Crystal; Symmetry; Case; Method; Remark; Result
molybdenum at the coincidence-lattice interface of copper (111) with the nitrogen-terminated (111) face of TiN; -; one solute atom per 0.66 nm², matched at 4:3 surface cells, rotated by 30°, TiN strained by -2.4% and -2.4%; RPBE; "not checked against measurements; an idealized interface, with no sites tried inside the TiN; the two sides sheared, so it depends on the coverage"; segregation energy from a substitutional site in bulk Cu (negative if bound) (most stable site) -1.89 eV
amorphous In-Zn oxide (In:Zn = 1:5); -; "Zn atom (bonded to 4 O; 2.50 Å from the defect) at an O vacancy (charge +2; the missing O was bonded to 1 In and 3 Zn; nearest metals Zn at 2.2 Å, In at 2.3 Å, Zn at 2.3 Å, Zn at 2.5 Å and Zn at 3.3 Å)"; LAK on r2SCAN geometries; "such values missed their lab check; a learned potential made the glass; the sign means little, as η is near 1"; quadrupole coupling C_Q of ⁶⁷Zn 16.3 MHz
OH-terminated β-Ga2O3(010) with 5.8 terminal OH/nm² plus 5.8 bridging OH/nm²; -; reaction OH* + EtOH → OEt* + H2O (surface group's replacement), 1.37 nm² cell; ωB97M-V//r2SCAN+rVV10; not checked against measurements; "adsorption energy before reaction (negative if bound) -1.10 eV; reaction energy (from the separated reactants to the separated products) -0.11 eV; reaction energy (from the separated reactants to the adsorbed products, before desorption) -0.67 eV; desorption energy of the gaseous product 0.56 eV"
clean Pd(111); -; Br atom (bonded to 3 Pd of the surface) of reacted HBr (split into Br (on Pd) and H (on Pd)), coverage 0.95 per nm²; r2SCAN ΔSCF on r2SCAN+rVV10 geometries; "not checked against measurements; other products may be lower"; "core-level Br 3d5/2 binding-energy shift (relative to Br bonded to H in gaseous HBr, after adding the adsorbate-free surface's work function) -3.52 eV; initial-state part of the Br 3d5/2 shift (relative to Br bonded to H in gaseous HBr, after adding the adsorbate-free surface's work function) 0.78 eV; final-state (screening) part of the Br 3d5/2 shift (relative to Br bonded to H in gaseous HBr, after adding the adsorbate-free surface's work function) -4.30 eV"
argutite (GeO2); -; diffusion of interstitial Ti, path: the lowest for long-range travel along one line, charge +2; DD-r2SCAN; not checked against measurements; "migration barrier 1.75 eV; migration volume (positive if pressure raises the barrier) -6.8 Å³; slope of the migration barrier with tensile biaxial strain in the (001) plane 24 meV/%; slope of the migration barrier with tensile strain under uniaxial stress along [100] (minimum over orientations) -74 meV/%; slope of the migration barrier with tensile strain under uniaxial stress along [100] (maximum over orientations) 86 meV/%"
α-cristobalite SiO2(101) with 4.9 Cl per nm²; -; "etch step (*O)2SiCl2 + Cl2(g) → (*O)SiCl3 + *OCl (Cl2 breaking the Si-O back bond; once the site has reacted with 1 HCl), 1.63 nm² cell"; HSE06-D3(BJ)//r2SCAN+rVV10; -; "computed gap of the thin slab with its surface states (before the step) 7.38 eV; highest occupied level of the slab (before the step, relative to vacuum) -8.96 eV; lowest unoccupied level of the slab (before the step, relative to vacuum) -1.57 eV; computed gap of the thin slab with its surface states (with the products adsorbed) 5.34 eV"
α-Al2O3; -; Ge_Al–Mg_Al pair, in its lowest form at each charge; HSE06 hybrid DFT; "the pair may not be bound; its two charges lie on unlike sites or axes; not checked against measurements"; "transition level above valence band (0/-2) 6.13 eV; pressure coefficient of the transition level's height above the valence band (0/-2) 38 meV/GPa; pressure coefficient of the transition level's depth below the conduction band (0/-2) 13 meV/GPa"
the reaction CH3CH2OH* → CH3CHOH* + H* on Mo(110) precovered with 1.1 PhMe per nm²; -; 1.75 nm² cell; rev-vdW-DF2; "this method missed its lab check on clean surfaces' barriers; the clean surface's cell may differ in width"; energy of the transition state less that on the clean surface, both relative to the gas 0.11 eV
S3SeZn4; P-43m, No. 215; point defect Li_i, an ordered alloy; HSE06 + a hydrogenic model with r2SCAN's band mass; "a lower state may be missing; the host's gap may be too narrow; this method missed its lab check"; "transition level above valence band (+1/0) 3.00 eV; transition level below conduction band (+1/0) 0.03 eV"
Ti_Ru in a-Ru50Ti50; -; mean over sites; r2SCAN meta-GGA; "this method missed its lab check; a learned potential made the glass; only 2 sites gave a value; sites were chosen for an easy hop of the host's atom"; activation energy of the vacancy hop relative to Ru's own (barrier difference less binding) 0.26 eV
first transition state in the aqueous cleavage of the Al-N bond of Al(OH)2(H2O)-NHAl(OH)2(H2O) (a cluster model of AlN) by acetic acid; -; "3 further explicit waters, etchant at 1 mol/L, a path on which the metal first binds the new group; at this point: Al-O forms and H transfer"; ωB97M-V/SMD//B3LYP-D4; -; "Al-N Wiberg bond order (bond to the leaving group) 0.41; intrinsic atomic orbital charge on the central Al 1.45 e; intrinsic atomic orbital charge on the leaving N -1.04 e; Al-O Wiberg bond order (forming bond) 0.30"
4H-SiC/SiO2 heterostructure formed on the polar faces; -; "Si atom (bonded to 3 C at 2.13 to 2.18 Å and 3 Si at 2.49 to 2.56 Å; 1.2 Å from the defect's centre; 3.4 Å into the 4H-SiC from the interface at the Si face (0001) of 4H-SiC) at a C vacancy (charge -2; 3.8 Å into the 4H-SiC from the interface at the Si face (0001) of 4H-SiC) in a stack"; HSE06 hybrid DFT; one small model of the interface; intrinsic-atomic-orbital (IAO) charge of Si (ground state) 0.52 e